Computed values

* ZrNbGa (space group P6_3/mmc, No. 194), (0001) face: r2SCAN meta-GGA surface energy 2.14 J/m²
* W2CoB2 (space group Immm, No. 71), (121) face, no spin: r2SCAN meta-GGA surface energy 3.57 J/m²
* Ta4Ni2C (space group Fd-3m, No. 227), (311) face, no spin: r2SCAN meta-GGA surface energy 3.16 J/m²
* calcium thiosilicate (space group Pnma, No. 62), (121) face: r2SCAN meta-GGA surface energy 0.58 J/m²
* Hf2MoIn (space group P4/mmm, No. 123), (001) face: r2SCAN meta-GGA surface energy 1.52 J/m²
* indium fluoride (space group R-3c, No. 167), (11-20) face: r2SCAN meta-GGA surface energy 0.85 J/m²
* Mn12Ge5 (space group R32, No. 155), (10-17) face: r2SCAN meta-GGA surface energy 1.40 J/m²
* Fe13Rh3 (space group P4/mmm, No. 123), (201) face: r2SCAN meta-GGA surface energy 2.55 J/m²
* Ga4GeSb2Se (space group I-4, No. 82), (121) face: r2SCAN meta-GGA surface energy 0.64 J/m²
* RbInBr2 (space group R-3m, No. 166), (10-11) face: r2SCAN+rVV10 (remark: perhaps lowered by a distortion) surface energy 0.18 J/m²
* Zr2FeCo3 (space group R-3m), (10-14) surface: r2SCAN meta-GGA surface energy 2.36 J/m²
* Ag2F5 (space group P-1, No. 2), (10-2) face: r2SCAN meta-GGA surface energy 0.29 J/m²
* EuHfF7 (space group P2_1, No. 4), (001) face: r2SCAN+rVV10 surface energy 0.38 J/m²
* CuGaCr4Se8 (space group F-43m, No. 216), (311) face: r2SCAN meta-GGA surface energy 0.61 J/m²
* La12Ni6Pb (space group Im-3, No. 204), (110) face, another cut, no spin: r2SCAN meta-GGA (remark: perhaps lowered by a distortion) surface energy 0.83 J/m²
* disulfur dinitride (space group P2_1/c, No. 14), (001) face: r2SCAN+rVV10 surface energy 0.19 J/m²
* Sc2Ti2O7 (space group Fd-3m, No. 227), (331) face: r2SCAN meta-GGA surface energy 0.97 J/m²
* MgAl2Te4 (space group I-4), (101) surface: r2SCAN meta-GGA surface energy 0.47 J/m²
* HfZr4C4 (space group C2/m, No. 12), (31-2) face: r2SCAN meta-GGA surface energy 1.82 J/m²
* Mn5Fe3 (space group Cmmm, No. 65), (110) face: r2SCAN meta-GGA surface energy 1.92 J/m²
* Li4RuH5 (space group I4/m, No. 87), (101) face: r2SCAN meta-GGA surface energy 0.53 J/m²
* ThMnCo4 (space group P-6m2, No. 187), (30-31) face: r2SCAN meta-GGA surface energy 1.97 J/m²
* ZrIr (space group Cmcm, No. 63), (111) face: r2SCAN meta-GGA surface energy 1.86 J/m²
* ThFe4B (space group P6/mmm, No. 191), (20-21) face: r2SCAN meta-GGA surface energy 2.21 J/m²
* Ti2Ge (space group I4/mcm, No. 140), (312) face: r2SCAN meta-GGA surface energy 2.04 J/m²
* aluminum arsenite (space group R-3, No. 148), (0001) face: r2SCAN meta-GGA surface energy 0.03 J/m²
* sodium orthosilicate (space group P-1, No. 2), (31-2) face: r2SCAN meta-GGA surface energy 0.66 J/m²
* Ni2In-type MnNiGe, (10-13) face: r2SCAN meta-GGA (remark: perhaps lowered by a distortion) surface energy 1.27 J/m²
* HfOS (space group P213), (110) surface: r2SCAN+rVV10 surface energy 1.24 J/m²
* Ba2CaTeO6 (space group Fm-3m), (110) surface: r2SCAN meta-GGA surface energy 1.24 J/m²
* MnTiO3 (space group Pnma), (010) surface: r2SCAN meta-GGA surface energy 1.12 J/m²
* FeCo3Ni3 (space group P6_3/m, No. 176), (21-31) face: r2SCAN meta-GGA surface energy 2.51 J/m²